At the HSE06-D3//r²SCAN+rVV10 level, B2H6 on the hydroxylated (001) facet of monoclinic-phase HfO2 bearing 7.6 bridging OH nm⁻² (molecularly adsorbed at 0.95 per nm²) (remark: not checked against measurements; at best metastable, as a reacted form is lower in r2SCAN+rVV10) shows an electronic adsorption energy ΔE_ads, exothermic negative of -0.45 eV.

According to r²SCAN+rVV10, the band of the antisymmetric Mo-C stretch of C bonded to three Mo, O and W (the 3rd highest in wavenumber of 3 such; one mode per cell) at the reacting site after the step W(CO)6 → W(CO)5* + CO* on clean Mo(110) (slab model with a cell area of 1.1 nm²) (remark: such values missed their lab check in r2SCAN+rVV10; the product may have lower forms) has a wave number (harmonic) of 329 cm^-1.

According to r2SCAN, a pair made of the O vacancy and Zr on the La site in A-lanthanum oxide (global-minimum configuration found for each charge state) (remark: not checked against measurements) has a V_rel (q = +3, E_F = VBM) of -2.5 Å3, a trace of the relaxation volume tensor for q = +3, E_F at the CBM of -1.6 Å3, a biaxial strain coefficient of the formation energy ((001) plane, tensile strain positive) in charge state +3, Fermi energy at the valence-band maximum of 230 meV/%, a dE_f/dε for uniaxial stress ∥ [100] (ε > 0 in tension, q = +3, E_F = E_VBM, min. over orientations) of 43 meV/% and a maximum strain derivative of the defect formation energy over orientations, uniaxial tension along [100], charge state +3, Fermi level at the VBM of 45 meV/%.

According to r2SCAN, a pair made of C on the Si site and Al on the Si site in β-silicon nitride (net magnetization 0 μB (q = -1), 1 μB (q = -2)) (remark: the pair isn't bound at some charges; from an extrapolated curve; such barriers missed their lab check, and real ones can be far lower) has an E_b (Marcus), electron capture, q = -1 of 0.03 eV and a Marcus barrier for hole capture in charge state -2 of 0.76 eV.

At the r²SCAN on HSE06 geometries level, Li on the Ga site in 3C-gallium phosphide (charge -1, spin 1/2, about C3v symmetry, nucleus: Ga with 4 P at 2.33 to 2.38 Å, 6.01 Å from the atom with the most spin, mean of 3 alike) (remark: rough, as it's sensitive to the k-mesh; the isotropic part lacks core polarization; in a test radical the isotropic part was over 25% off the all-electron value) shows a ⁶⁹Ga isotropic hyperfine coupling of 2.56 MHz and an anisotropic part (A∥ − a_iso)/2 of the ⁶⁹Ga hyperfine interaction of 3.87 MHz.

According to r2SCAN, a Zn atom (bonded to 4 O at 1.94 to 2.02 Å) in amorphous InGaZnO_x (In/Ga/Zn molar ratio 2/1/3) (non-defective cell, melt-quench realization 3) (remark: such values missed their lab check; a learned potential made the glass) has a zinc-67 quadrupolar coupling C_Q of 21.0 MHz and an electric-field-gradient (EFG) asymmetry η of 0.54.

According to r2SCAN, interstitial Ta in bromellite (beryllium oxide) (remark: this charge state isn't settled; may be far off, from a poor partition) has a Bader charge of the Ta atom in charge state +5 of 2.94 e, a Bader charge of the Ta atom in charge state 0 of 0.39 e, a Bader charge of the Ta atom in charge state -1 of -0.71 e, a Bader charge of the Ta atom in charge state -2 of -1.38 e, a Bader charge of the Ta atom in charge state -3 of -2.06 e and a Bader charge of the Ta atom in charge state -5 of -3.12 e.

At the ωB97M-V/SMD//B3LYP-D4 with no outer waters level, the aqueous conversion of [Ge(C6H4O2)2(OH)(H2O)]⁻ (octahedral, singlet, ligand bound by 4 phenolic O) to [Ge(C6H4O2)2(OH)]⁻ (trigonal bipyramidal, singlet, ligand bound by 4 phenolic O) (balanced by liquid water; ligand, in any protonation state: catecholate) (remark: not checked against measurements) shows a ΔG°(25 °C) of -20.2 kJ mol⁻¹.

At the HISS level, S on Si's site near the interface of pseudomorphic Si0.75Ge0.25 on Si(001) (d = 2.1 Å from interface 1 into Si0.75Ge0.25, NN: 4 Si) (remark: one site in one model; the same calculation in HSE06 missed its lab check) shows an effective correlation energy U for defect charge q = +1 of 0.68 eV.

At the LAK on r²SCAN geometries level, an O atom (bonded to 2 In, 1 Ga and 1 Zn; 3.43 Å from the defect) at interstitial H (charge +1; as a hydroxyl; nearest metals Ga at 2.5 Å, Ga at 2.5 Å, Zn at 2.6 Å, In at 2.7 Å and In at 2.7 Å) in amorphous InGaZnO_x (In/Ga/Zn molar ratio 2/1/2) (remark: such values missed their lab check; a learned potential made the glass; includes a lasting rearrangement of the glass) shows a ¹⁷O quadrupolar coupling constant C_Q of -1.73 MHz.

At the RPBE on r²SCAN geometries level, Ga on Ta's site in TiTaN2 (space group I41/amd) (an ordered alloy) (remark: not checked against measurements) shows a dissolution energy of Ga with elemental bulk Ga and Ta as reference states of 2.49 eV.

At the r²SCAN+rVV10 level, the reaction P=O + HCl → P(Cl)-OH of one molecule with one P=O bond in borophosphosilicate glass with a 3:2:14 molar ratio of boron to phosphorus to silicon (model composition Si28B6P4O75) (minimum over the sampled bonds of this type) (remark: this method missed its lab check on reaction energies; the glass is a bond-switching model) shows a ΔE_rxn (vs. free molecule + empty glass, negative = favourable) of 0.26 eV.

At the r2SCAN level, an O atom (bonded to 1 In, 1 Ga and 1 Zn; 2.96 Å from the defect) at an O vacancy (charge +2; the missing O was bonded to 1 In, 1 Ga and 1 Zn; nearest metals In at 2.1 Å, Ga at 2.1 Å, Zn at 2.4 Å, In at 3.2 Å and Ga at 3.3 Å) in amorphous InGaZnO_x (In/Ga/Zn molar ratio 3/1/1) (remark: such values missed their lab check; a learned potential made the glass) shows a ¹⁷O quadrupolar coupling constant C_Q of -3.32 MHz and an electric-field-gradient (EFG) asymmetry η of 0.66.

According to r²SCAN+rVV10, Nb(110) + 13.0 H/nm² (adsorbed on the bare surface) (in-plane supercell area: 0.92 nm2) has an average Bader charge, before surface modification, on surface Nb atoms that receive 3 added H of -0.10 e, a mean QTAIM (Bader) atomic charge of surface Nb in the modified surface, 3 added H attached of 0.54 e, an average initial length of the Nb–Nb back bonds left unbroken by the modification, for surface Nb atoms that bond to 3 added H of 2.827 Å and an average length of the unbroken Nb–Nb back bonds after surface modification, for surface Nb atoms with 3 added H attached of 2.854 Å.

At the r²SCAN+rVV10 level, the previously adsorbate-free (110) face of GaAs loaded with 8.9 HBr per square nanometer (in-plane supercell area: 1.35 nm2) (remark: a rebuilt layer, which a real surface needn't reach; from a provisional projection) shows a bond-averaged H-As ICOHP for added H atoms with As coordination number 1 of -6.22 eV and an ICOBI bond index of the H–As bonds, averaged over added H with As coordination number 1 of 0.94.

At the ωB97M-V/SMD//B3LYP-D4 with no outer waters level, the aqueous conversion of [Cd(C3H4N2)2(H2O)4]²⁺ (octahedral, singlet, ligand bound by 2 ring N, protonated at ring N ×2) to [Cd(C3H4N2)2(H2O)5]²⁺ (pentagonal bipyramidal, singlet, ligand bound by 2 ring N, protonated at ring N ×2) (balanced by liquid water; ligand, in any protonation state: pyrazole) (remark: not checked against measurements) shows a ΔG°(25 °C) of 8.0 kJ mol⁻¹.

According to r²SCAN+rVV10 + harmonic transition-state theory on rescaled r²SCAN geometries and vibrations, interstitial S (S(i)) diffusion in Ta2N (ditantalum nitride) (space group P-31m) (stable site: S in place of N, N pushed out, slowest path, the [001] direction) (remark: not checked against measurements; the lowest interstitial has a host atom off its site, which may take a high barrier to reach; in the undisturbed crystal it would dissolve less, bind to vacancies more strongly and perhaps move faster; one saddle of the network is mostly a move of host atoms, with an assumed prefactor; most of the impurity would be trapped at vacancies, so a measured diffusivity would be lower; reaching this path from the most stable site may cost more) has a common logarithm of the diffusion constant in m² s⁻¹ at 100 °C of -48.8, a common logarithm of the diffusion constant in m² s⁻¹ at 400 °C of -29.8, a common logarithm of the diffusion constant in m² s⁻¹ at 800 °C of -21.1, an effective activation energy of diffusivity, −k_B d(ln D)/d(1/T), at 400 °C of 3.14 eV and a log10 D_0 (D_0 in m²/s, T = 400 °C) of -6.3.

According to r2SCAN, a Zn atom (bonded to 5 O; to 4 O without the defect; 3.72 Å from the defect) at an O vacancy (charge +2; the missing O was bonded to 2 In and 1 Ga; nearest metals In at 2.0 Å, Ga at 2.1 Å, Ga at 2.5 Å, In at 2.7 Å and Ga at 3.3 Å) in amorphous InGaZnO4 (cooled at 3 K/ps) (remark: such values missed their lab check; a learned potential made the glass) has a zinc-67 quadrupolar coupling C_Q of 15.0 MHz and an electric-field-gradient (EFG) asymmetry η of 0.81.

At the r²SCAN+rVV10 on rev-vdW-DF2 geometries level, an ordered monolayer of the alcohol C10H5F17O (R-OH → RO* + ½ H2, R = 1H,1H,2H,2H-perfluorodecyl) on clean (110) facet of RuAl (Γ = 2.66 molecules nm⁻², 1/cell) (remark: not checked against measurements; r2SCAN+rVV10's magnetism here may be an artefact) shows an average reaction energy per adsorbate (uncoated surface and gas as reference, negative = favourable) of -1.84 eV and a Φ_bare of 4.81 eV.

At the detailed balance with unit sticking on rev-vdW-DF2 level, adsorbed Ti(CH3)Cl3 on Si/Ti-terminated Ti5Si3(0001) (remark: this method missed its lab check on binding energies; the program warned about an electronic state; some starts fell apart, so it may be short-lived) shows a desorption rate constant at 200 °C, log10(k/s⁻¹) of -11.3, a desorption rate constant at 300 °C, log10(k/s⁻¹) of -6.2 and a desorption rate constant at 400 °C, log10(k/s⁻¹) of -2.6.

According to ωB97M(2) with measured sublimation enthalpies, the reaction Ir(acac)3(g) + 9 O3(g) → Ir(s) + 15 CO(g) + 21/2 H2(g) + 9 O2(g) (acac: acetylacetonate) (remark: the same calculation in ωB97M-V missed its lab check) has a Δ_rH(298 K) of -21.66 eV.

According to LAK on r²SCAN geometries, an O atom (neighbours Zn at 1.97 Å (which has 4 O), Zn at 2.06 Å (5 O), In at 2.17 Å (6 O), Zn at 2.41 Å (4 O); 2.59 Å from the defect) at an O vacancy with one H 2.6 Å away (charge -1; as H on metal; the missing O was bonded to 2 In and 1 Zn; the metals nearest to the vacant site are Zn at 1.7 Å, In at 1.7 Å, In at 1.9 Å, In at 3.2 Å and Zn at 3.7 Å) in amorphous ternary oxide containing indium and zinc in a mole ratio of 1 to 2 (remark: such values missed their lab check; a learned potential made the glass; metals trap two of the electrons, and in HSE06 such forms are almost never as stable as charge +1) has a ¹⁷O quadrupolar coupling constant C_Q of -3.06 MHz and an electric-field-gradient (EFG) asymmetry η of 0.79.

At the r²SCAN+rVV10 level, the reaction Y-O-H* + ZrCl4 → Y-O-ZrCl3* + HCl (next cycle's ligand exchange; following O-H* + YCp3 → O-Y(C5H5)2* + CpH and then O-Y(C5H5)2* + H2O → O-Y(C5H5)(OH)* + CpH and then O-Y(C5H5)(OH)* + H2O → O-Y(OH)2* + CpH; the grafted Y is bonded to three O and one OH of the surface) on α-cristobalite SiO2(101) slab with 4.9 single Si–OH groups per square nanometer of surface (computational cell spanning 1.63 nm^2) (remark: not checked against measurements; a surface group had already gained or lost an atom, unlike in the equation; the starting fragment isn't quite the equation's) shows an E(separated products) − E(separated reactants) of -0.71 eV, a ΔE_rxn (separated reactants → separated products, best site found) of -0.83 eV, an E(adsorbed products before desorption) − E(separated reactants) of -1.35 eV and a gaseous product desorption energy of 0.64 eV.

At the HISS level, the oxygen vacancy near the interface between Al2O3 and As-terminated GaAs(001) (4.7 Å into the amorphous Al2O3 from interface 1, the upper As-terminated (001) face of GaAs against Al2O3, at a site bonded to 2 Al, Fermi level at the VBM of GaAs, against O2 molecules) (remark: one site in one model; a lower structure may be missing; not checked against measurements) shows a defect formation energy in charge state +2 of 6.55 eV.

At the HSE06 level, a pair made of interstitial Be and Fe on the Ga site in alpha-gallium nitride (global-minimum configuration found for each charge state) (remark: not checked against measurements) shows a lowest eigenvalue of the elastic dipole tensor in charge state 0 (positive for lattice expansion) of 8.4 eV, a second-largest principal component of the elastic dipole tensor for charge state 0 (positive if the defect expands the lattice) of 13.3 eV and a largest eigenvalue of the defect force-dipole tensor at charge 0 (positive when the defect expands the lattice) of 17.4 eV.

At the r²SCAN + harmonic transition-state theory level, an As dangling bond (backed by one Al, one Ga and one In) near the interface of Al2O3 on As-terminated In0.5Ga0.5As(001) (1.1 Å into the In0.5Ga0.5As from interface 1, the upper As-terminated (001) face of In0.5Ga0.5As against Al2O3, total charge 0, reaction: As-H + H2O → As-OH + H2) (remark: one path at one site in one model; an end point may not be fully relaxed; may include a change elsewhere in the stack; more than one step, with one saddle converged; only H's modes are counted, with one too many at the saddle; no tunnelling; not checked against measurements) shows a k_f,H/k_f,D at 125 °C of 1.1 and a k_f,H/k_f,D at 400 °C of 1.0.

According to HSE06//r²SCAN+rVV10, a single Re adatom supported on a WS2 monolayer sheet (remark: the same calculation in r2SCAN+rVV10 missed its lab check on barriers; the adatom is metastable, as it's lower once it enters or rearranges the surface; assumes that the spin changes freely along the path) has a lowest-barrier direction's hop activation energy of 0.409 eV.

At the RPBE//rev-vdW-DF2 level, the reaction Sc(acac)3* → Sc(CH3C(O)CHC(CH2)O)(acac)2* + H* on Al/Sc-terminated Al3Sc(111) precovered with 4.9 CH3 per nm² (2.03 nm² cell, acac: acetylacetonate) (remark: any barrier to entering the layer is left out) shows an E_a,app (from the gas-phase reactant) of 4.02 eV.

According to binary-encounter-Bethe (BEB) theory on G0W0 levels//ωB97X-D3(BJ), gaseous Ir(EtCp)(CO)2 (name: dicarbonyl(ethylcyclopentadienyl)iridium) (remark: not checked against measurements) has a total electron ionization cross section at 50 eV of 28.4 Å², a total electron ionization cross section at 70 eV of 30.2 Å², a total electron ionization cross section at 100 eV of 29.6 Å², a total electron ionization cross section at 200 eV of 23.8 Å², a total electron ionization cross section at 500 eV of 14.2 Å² and a total electron ionization cross section at 1000 eV of 8.63 Å².

According to HSE06 ΔSCF on r²SCAN+rVV10 geometries, a C atom (bonded to H and 2 C; one of 5 alike) of intact adsorbed aniline on clean α-Al2O3(0001) surface (adsorbate coverage of 0.73 per nm²) (remark: not checked against measurements) has a C 1s XPS chemical shift vs. C bonded to H and 2 C in gaseous aniline, mean of 5 such atoms of 0.82 eV.

According to LAK on r²SCAN geometries, an O atom (bonded to 2 In and 1 Ga; 2.80 Å from the defect) at interstitial H (charge -1; as H on metal; nearest metals Ga at 1.7 Å, In at 2.3 Å, Ga at 2.9 Å, Ga at 3.2 Å and In at 3.3 Å) in amorphous In-Ga oxide (In:Ga = 3:1) (remark: such values missed their lab check; a learned potential made the glass; usually not the lowest form at this charge) has a ¹⁷O quadrupolar coupling constant C_Q of 5.23 MHz.

At the PBEsol + non-self-consistent spin-orbit coupling on rescaled r²SCAN geometries level, a free-standing 0.66 nm thick (0001) film of TaSi2 (space group P6222) (3 atomic layers) shows a Fermi-level DOS per atom of 0.960 states/(eV atom).